DFT results

one-shot HSE06 on r²SCAN+rVV10 orbitals and geometries gives a vacuum-separated ZrO2 (112) slab containing 8 cation planes and constructed from the tetragonal structure (space group P42/nmc) (indexed using lattice constants 3.6 × 3.6 × 5.2 Å, double-sided O adsorption as peroxo species, +1 O per face per lateral cell of 37 Å²) (remark: not checked against measurements; the bare film is only metastable) an energy change from the bare film (per O added as a peroxide, taking up O2, negative if favorable) of -0.216 eV and a change in ionisation energy from the bare film (from the bulk band edge, mean of both faces) of 0.36 eV.
LDA on r²SCAN+rVV10 geometries predicts that a vacuum-separated HfO2 (112) slab containing 8 cation planes and constructed from the tetragonal structure (space group P42/nmc) (Miller indices referred to a 3.6 × 3.6 × 5.2 Å cell, 1 H2O adsorbed per 36 Å² surface cell on each side) (remark: the same calculation in r2SCAN+rVV10 missed its lab check; the bare film is only metastable; it may have no barrier to the lower form; only metastable) has an energy change from the bare film (per H2O taken up, negative if favorable) of -2.636 eV.